Calculated properties

MACE-MPA-0 (machine-learned potential) gives a neutral Ga vacancy in BiGaO3 (space group P21/c) (40-atom cell, from the pure elements) a defect formation enthalpy ΔHf of 6.68 eV. GAM gives a neutral Cd interstitial in CdSn5Te6 (space group C2/m) (36-atom cell, from the pure elements) (remark: doubtful: it includes the strain energy of another functional's geometry) a defect formation enthalpy ΔHf of 2.21 eV. DFT (PBEsol) predicts that a neutral Tl monovacancy (site 1 of 2) in TlMg₂ (space group P31m, No. 157) (54-atom cell, Mg-rich growth conditions) has a defect formation enthalpy ΔHf of 0.53 eV. hybrid DFT (HSE06) gives a neutral Xe interstitial defect in SnIn₂MgO₆ (space group R3, No. 146) (40-atom supercell, elemental reference states) (remark: doubtful: it includes the strain energy of another functional's geometry) a defect formation enthalpy ΔHf of 10.41 eV. DFT (LDA) predicts that a neutral Ga vacancy (site 2 of 2) in In5Ga2AlN8 (space group P3m1) (48-atom cell, from the pure elements) (remark: doubtful: it includes the strain energy of another functional's geometry) has a defect formation enthalpy ΔHf of 7.06 eV. r2SCAN+rVV10 predicts that a neutral Ga monovacancy in ordered In₀.₅Ga₀.₂₅Al₀.₂₅As (space group P4̄m2, No. 115) (32-atom supercell, elemental reference states) has a defect formation enthalpy ΔHf of 3.64 eV. PET-OMAD-S (machine-learned potential) gives a neutral Pt-on-In antisite defect in In₂ZnPt₉ (space group P4/mmm, No. 123) (24-atom supercell, elemental reference states) a defect formation enthalpy ΔHf of 1.57 eV. DFT (r2SCAN) predicts that a neutral Sn monovacancy (site 1 of 3) in Sn₄Ir₃RhCa₂ (space group P4̄m2, No. 115) (30-atom supercell, elemental reference states) has a defect formation enthalpy ΔHf of 2.45 eV. PET-OMat-S (machine-learned potential) gives a neutral La vacancy (site 2 of 2) in La3Rh9P2 (space group P-3m1) (28-atom cell, from the pure elements) a defect formation enthalpy ΔHf of 5.43 eV. SOGGA11 predicts that a neutral Sn monovacancy in SnRhZrLi (space group F4̄3m, No. 216) (32-atom supercell, elemental reference states) (remark: doubtful: it includes the strain energy of another functional's geometry) has a defect formation enthalpy ΔHf of 4.76 eV. DFT (PBEsol) predicts that a neutral H interstitial defect in SnCaNa₂Br₆ (space group R3, No. 146) (30-atom supercell, elemental reference states) has a defect formation enthalpy ΔHf of 1.88 eV. DFT (r2SCAN) gives a neutral Os monovacancy in filled skutterudite Os₄LaAs₁₂ (34-atom supercell, elemental reference states) a defect formation enthalpy ΔHf of 2.94 eV. BEEF-vdW predicts that a neutral Zn-on-Be antisite defect (site 1 of 3) in Zn₃CdBe₃S₇ (space group R3m, No. 160) (42-atom supercell, elemental reference states) (remark: doubtful: it includes the strain energy of another functional's geometry) has a defect formation enthalpy ΔHf of 0.31 eV. N12 predicts that a neutral O interstitial defect in L10 NiCo (32-atom cell, Co-rich growth conditions) (remark: doubtful: it includes the strain energy of another functional's geometry) has a defect formation enthalpy ΔHf of 0.05 eV. DFT (LDA) gives a neutral V vacancy in Zr2Ti2VN5 (space group R-3m) (40-atom cell, from the pure elements) (remark: doubtful: it includes the strain energy of another functional's geometry) a defect formation enthalpy ΔHf of 2.59 eV. MACE-MPA-0 (machine-learned potential) predicts that a neutral Sc-on-Sb antisite defect (site 1 of 3) in Sc₄Sb₃Se (space group Pmm2, No. 25) (32-atom supercell, elemental reference states) has a defect formation enthalpy ΔHf of 3.34 eV. DFT (r2SCAN) gives a neutral Ge monovacancy in IrRhSrGe₂ (space group I4̄m2, No. 119) (25-atom supercell, elemental reference states) a defect formation enthalpy ΔHf of 3.08 eV. BEEF-vdW predicts that a neutral Cu-on-In antisite defect in In₂Cu₃Pd₄ (space group C2/m, No. 12) (36-atom supercell, elemental reference states) (remark: doubtful: it includes the strain energy of another functional's geometry) has a defect formation enthalpy ΔHf of 0.58 eV. hybrid DFT (HSE06) predicts that a neutral Zn-on-W antisite (site 1 of 3) in MgZn3W4O16 (space group P2) (24-atom cell, from the pure elements) (remark: doubtful: it includes the strain energy of another functional's geometry) has a defect formation enthalpy ΔHf of 11.75 eV. DFT (LDA) gives a neutral Ag vacancy in Ag2IrF6 (space group P-31m) (27-atom cell, from the pure elements) (remark: doubtful: it includes the strain energy of another functional's geometry) a defect formation enthalpy ΔHf of 0.57 eV. DFT (PBEsol) gives a neutral Ge monovacancy (site 3 of 3) in Ge₃Si₆C (space group Imm2, No. 44) (50-atom supercell, elemental reference states) a defect formation enthalpy ΔHf of 1.76 eV. hybrid DFT (HSE06) gives a neutral Y monovacancy in InNi₄Y (space group F4̄3m, No. 216) (24-atom supercell, elemental reference states) (remark: doubtful: it includes the strain energy of another functional's geometry) a defect formation enthalpy ΔHf of 2.99 eV. DFT (r2SCAN) predicts that a neutral Ga-on-As antisite defect in ordered GaP₀.₅As₀.₂₅Sb₀.₂₅ (space group Pm, No. 6) (32-atom supercell, elemental reference states) (remark: doubtful) has a defect formation enthalpy ΔHf of 1.73 eV. DFT (PBEsol) gives a neutral P monovacancy (site 2 of 6) in ordered InP₀.₇₅As₀.₁₂₅Sb₀.₁₂₅ (space group Pm, No. 6) (32-atom supercell, elemental reference states) a defect formation enthalpy ΔHf of 1.84 eV. TM gives a neutral Zr monovacancy (14-fold site) in Ga₂NiZr₆ (space group P6̄2m, No. 189) (27-atom supercell, elemental reference states) (remark: doubtful: it includes the strain energy of another functional's geometry) a defect formation enthalpy ΔHf of 3.27 eV. MACE-MPA-0 (machine-learned potential) predicts that a neutral B interstitial defect in Mo₂W₂Ta₃P₇ (space group P3m1, No. 156) (42-atom supercell, elemental reference states) has a defect formation enthalpy ΔHf of 0.63 eV. MS1 gives a neutral Tl monovacancy (site 1 of 2) in Tl₃NaBr₄ (space group Cmmm, No. 65) (32-atom supercell, elemental reference states) (remark: doubtful: it includes the strain energy of another functional's geometry) a defect formation enthalpy ΔHf of 1.58 eV. optB88-vdW gives a neutral Cu vacancy (site 4 of 4) in AuCu7Sn8 (space group P-3m1) (48-atom cell, from the pure elements) (remark: doubtful: it includes the strain energy of another functional's geometry) a defect formation enthalpy ΔHf of 0.13 eV. DFT (r2SCAN) gives a neutral Co-on-Ta antisite defect in Co₉Nb₂Ta (space group P4/mmm, No. 123) (48-atom supercell, elemental reference states) (remark: doubtful) a defect formation enthalpy ΔHf of -0.47 eV. DFT (PBEsol) gives a neutral Pt monovacancy (site 2 of 5) in Pt₁₄VTa (space group P4/mmm, No. 123) (32-atom supercell, elemental reference states) a defect formation enthalpy ΔHf of 0.77 eV. r2SCAN+D3(BJ) predicts that a neutral S vacancy (site 1 of 8) in Hf2ZrNbS8 (space group Pm) (24-atom cell, from the pure elements) has a defect formation enthalpy ΔHf of 3.61 eV. hybrid DFT (HSE06) predicts that a neutral Ta monovacancy (site 2 of 3) in VNbTa₄N₆ (space group P6̄, No. 174) (36-atom supercell, elemental reference states) (remark: doubtful: it includes the strain energy of another functional's geometry) has a defect formation enthalpy ΔHf of 5.85 eV.